With rev-vdW-DF2, we obtain for one Ta atom adsorbed on the bare (0001) surface of α-Al2O3 (remark: the same calculation in r2SCAN+rVV10 missed its lab check on metal adatoms) an E_ads (vs. isolated atom, negative = bound) of -3.748 eV.
With transition-state theory on rev-vdW-DF2//r2SCAN+rVV10, we obtain for the reaction Ni(CO)4 → Ni(CO)3* + CO* (dissociative adsorption) on pristine W(110) surface (1.13 nm² surface cell) (remark: r2SCAN+rVV10 missed its lab check on barriers; a lower path may exist) a log10 k (s⁻¹) for barrier crossing from the adsorbed state, 100 °C of 10.3, a log10 k (s⁻¹) for barrier crossing from the adsorbed state, 200 °C of 10.8, a log10 k (s⁻¹) for barrier crossing from the adsorbed state, 300 °C of 11.2 and a log10 k (s⁻¹) for barrier crossing from the adsorbed state, 400 °C of 11.5.
Calculations on an ordered monolayer of the thiol C18H38S (R-SH → RS* + ½ H2, R = octadecyl) on adsorbate-free θ-phase TaN(0001) with Ta as the top layer (2-molecule cell, 3.84 molecules/nm²) with rev-vdW-DF2 (remark: this kind of calculation missed its lab check) yield a ML thickness (top atom of uncoated substrate to top atom of film, leaving out H) of 17.3 Å.
With r2SCAN+rVV10, we obtain for Re_Al in ordered AlSb0.75As0.25 (space group P-43m) (chemically ordered alloy) (remark: this charge state isn't settled) a nearest-neighbor Re-As distance (charge state +1) of 2.44 Å and an off-center displacement of Re (charge state +1) of 0.09 Å.
With HSE06 on r2SCAN geometries, we obtain for an O atom (bonded to 1 Ga and 2 Zn; 3.97 Å from the defect) at interstitial H (charge +1; as a hydroxyl; nearest metals Zn at 2.4 Å, Zn at 2.6 Å, Ga at 2.6 Å, In at 2.8 Å and Ga at 2.8 Å) in amorphous In-Ga-Zn-O (In:Ga:Zn = 1:1:2) (remark: such values missed their lab check; a learned potential made the glass) a ¹⁷O quadrupolar coupling constant C_Q of 4.54 MHz.
With DD-PBE0 on HSE06 geometries, we obtain for the Ca_Hf–Cu_i center in monoclinic hafnium oxide (charge 0, spin 1/2, about C1 symmetry, nucleus: O with 1 Cu at 1.93 Å and 3 Hf at 2.14 to 2.21 Å, 1.93 Å from the atom with the most spin) an isotropic hyperfine parameter a for ¹⁷O of -31.8 MHz, an anisotropic ¹⁷O hyperfine coupling constant b (A∥ = a + 2b) of -16.0 MHz, an electric quadrupole interaction constant eQV_zz/h of O-17 of -2.99 MHz and a spin density integrated over the atom's Voronoi cell of 0.087 electrons.
With r2SCAN meta-GGA, we obtain for an O-vacancy defect close to the Al2O3-on-In0.5Ga0.5As(001) interface (In0.5Ga0.5As termination: As) (5.2 Å into the amorphous Al2O3 from interface 1, the upper As-terminated (001) face of In0.5Ga0.5As against Al2O3, total charge 0, reaction: the O vacancy + H2 → 2 H on its cations) (remark: one path at one site in one model; not checked against measurements) a barrier for the forward reaction of 0.41 eV, a backward barrier of 1.86 eV and a reaction energy, ΔE of -1.45 eV.
Calculations on the protolysis reaction Ti(CH3)Cl3(g) + (CH3)2NNH2(g) → Ti(CH3N(CH3)NH)Cl3(g) + CH4(g) with ωB97M-V//ωB97X-D3(BJ) (remark: this method missed its lab check on activation energies) yield an enthalpy of the singlet transition state relative to the separated reactants at 298 K of 41.7 kJ/mol.
Calculations on a surface Ga atom (bonded to 4 N, and to Ga of the adsorbate; 1.1 Å below the adsorbate-free surface's top heavy atom) beside reacted GaMe3 (split into CH3Ga (on Ga and N) and 2 × CH3 (on Ga)) on clean (10-10)-oriented GaN surface (adsorbed at an areal density of 1.01/nm²) with r2SCAN+rVV10 (remark: other products may be lower) yield a shortest Ga–N bond length of 1.86 Å, a maximum Ga–N bond length of 1.95 Å and a Ga–Ga bond length to the adsorbate of 2.51 Å.
Calculations on Ir_Ti in antiferrodistortive strontium titanate (charge +2, spin 3/2, about C1 symmetry, nucleus: Ir with 6 O at 1.89 to 1.92 Å, part of the defect and with the most spin) with HSE06 hybrid DFT (remark: some of the distortion may be the host's own) yield a spin density integrated over the atom's Voronoi cell of 1.606 electrons, a s-projected spin magnetization within the atom's PAW sphere of 0.089 electrons, a p contribution to the site's PAW-sphere spin magnetisation of 0.009 electrons, an atomic d spin population ρ_d (PAW sphere) of 1.637 electrons and a N_f↑ − N_f↓ in the atom's PAW sphere of -0.002 electrons.
Calculations on the Be_Si–Cl_C center in 4H-silicon carbide (lowest formation energy configuration for each q) with r2SCAN meta-GGA (remark: not checked against measurements) yield a lowest principal elastic dipole moment at charge 0 (positive sign: defect expands the lattice) of 10.6 eV, an intermediate eigenvalue of the elastic dipole tensor in charge state 0 (positive for lattice expansion) of 11.1 eV and a largest principal value of the elastic dipole tensor in charge state 0 (positive for lattice expansion) of 13.5 eV.
With ωB97X-D3(BJ), we obtain for the transition state of the gas-phase protolysis MoO2(acac)2 + (CH3)3CNH2 → MoO2((CH3)3CNH)(acac) + Hacac (singlet path; Hacac: acetylacetone (enol), acac: acetylacetonate) an unsigned imaginary frequency ν_i of 76 1/cm and a net Hirshfeld charge on the first reactant moiety of -0.02 e.
With DFT (PBEsol), we obtain for randomly distributed Al_Ni substitutional defects in trinickel aluminide (Ni3Al) (space group Pm-3m) (defect concentration 16% on the Ni sublattice, 12.0 per 100 sites overall, FM starting configuration) an RMS atomic displacement from lattice sites of 0.14 Å and a peak principal strain w.r.t. the perfect crystal of equal volume, any cell, error up to 2 percentage points of 1.6 %.
With DD-r2SCAN, we obtain for the Mg_In–V_In center in bixbyite indium oxide (space group Ia-3) (lowest formation energy configuration for each q) (remark: the pair may not be bound; not checked against measurements) a trace of the relaxation volume tensor for q = -3, E_F at the VBM of 4.9 Å3 and a defect relaxation volume in charge state -3 at E_F = E_CBM of -12.1 Å3.
With HSE06 hybrid DFT, we obtain for polar orthorhombic (Pca21) Hf0.5Zr0.5O2 with Ba on 3.12% of the cation sites and Ta on 6.25% of the cation sites (stress-free, one quasi-random Zr15Hf14Ta2BaO64 cell) (remark: not checked against measurements) a direction-averaged optical permittivity of 4.59.
With r2SCAN meta-GGA, we obtain for an O atom (bonded to 1 In and 2 Ga; 2.30 Å from the defect) at interstitial H (charge -1; as a hydroxyl; nearest metals Ga at 2.5 Å, In at 2.6 Å, In at 2.6 Å, Ga at 2.6 Å and In at 3.1 Å) in amorphous In-Ga-Zn-O (In:Ga:Zn = 3:1:1) (remark: not checked against measurements; a learned potential made the glass; metals trap two of the electrons, and in HSE06 such forms are almost never as stable as charge +1; without the cell's charged background, about 0.2 eV higher per unit of positive charge; with the core hole its sign may differ) an initial-state chemical shift of the O 1s binding energy from its mean in the defect-free film of 0.19 eV and an O 1s binding energy shift without final-state effects, relative to the same atom in the absence of the defect of 0.97 eV.
With r2SCAN on HSE06 geometries, we obtain for the Cl_O–F_O center in monoclinic zirconia (space group P2_1/c) (q = +1, S = 1/2, 3-fold and 3-fold coordinated O sites with mean Zr–O distances of 2.09 and 2.09 Å, approximate C1 symmetry) an integrated spin density summed over all Cl sites of 0.02 electrons, an integrated spin density summed over all F sites of 0.03 electrons, an integrated spin density summed over all O sites of 0.24 electrons and an integrated spin density summed over all Zr sites of 0.70 electrons.
Calculations on OH⁻-induced Si-H bond rupture in the SiH2(GeH3)-H cluster of SiGe, with N(CH3)4⁺, in water (3 additional explicit water molecules, 1 M preassociated etchant, associative pathway) with r2SCAN-D4/SMD//B3LYP-D4 (remark: this method missed its lab check) yield a maximum Gibbs energy rise from the reactants or any minimum to a later transition state at 25 °C of 66.8 kJ/mol and a common logarithm of the transition-state theory (TST) rate per bond per second with 1 molar pre-associated etchant at 25 °C of 1.1.
Calculations on gaseous IF (name: iodine monofluoride) with G0W0@ωB97X-D3(BJ)//ωB97X-D3(BJ) yield a binding energy of occupied level 1 counted down from the HOMO, degenerate levels counted once of 10.7 eV, a binding energy of occupied level 2 counted down from the HOMO, degenerate levels counted once of 15.7 eV and a binding energy of occupied level 3 counted down from the HOMO, degenerate levels counted once of 16.2 eV.
With optB88-vdW//rev-vdW-DF2, we obtain for the reaction Ir(MeCp)(chd)* → Ir(chd)* + (MeCp)* on Ir(111) precovered with 5.6 CO per nm² (1.61 nm² cell, chd: 1,3-cyclohexadiene) (remark: the same calculation in rev-vdW-DF2 missed its lab check on clean surfaces' barriers; any barrier to entering the layer is left out; DFT didn't follow the whole path) an apparent activation barrier, referenced to the gas-phase reactant of -0.41 eV.
Calculations on the elementary step Al(CH3)3* ⟶ Al(CH3)2* + CH3* on RuAl(100) (Al termination) precovered with 1.9 PF3/nm² (surface cell area 1.07 nm²) with rev-vdW-DF2 (remark: this method puts whole depositions too far uphill; an adsorbed state may be short-lived) yield a reaction energy with each species adsorbed separately of 0.37 eV.
Calculations on N diffusion along the Σ19 (116)[1-10] symmetric tilt grain boundary in bcc Mo with r2SCAN meta-GGA (remark: this method missed its lab check) yield an E_segr vs the solute in its ground-state site in bulk Mo (<0 = bound) of -2.07 eV.
With RPBE ΔSCF on r2SCAN+rVV10 geometries, we obtain for a C atom (bonded to H, 2 C and Co; one of 5 alike) of intact adsorbed CoCp2 on bare NiSi(010), in the setting Pnma, whose b is the shortest axis (coverage 0.89 per nm²) (remark: its lab check passed, but had no case like this; the thin slab distorts; the surface is metastable, as it has a lower form; partly dissociated, with a bond stretched by over 18%; a bond of the surface opens) a C 1s binding energy (referenced to the Fermi level, calibrated to one measured line) of 284.61 eV.
Calculations on oxygen-deficient Al-doped rutile TiO2 (2 Ti-site Al and 1 O vacancy in 8 f.u.) (lowest-energy config. found, fully strained (101) epi film on MoO2, SG P1, ideal rutile a, b, c axes) with DFT-LDA (remark: not checked against measurements; the film keeps a shear from its dopants' order) yield a unit-cell edge length a of 4.572 Å, a b of 4.815 Å and a c-axis lattice constant of 2.886 Å.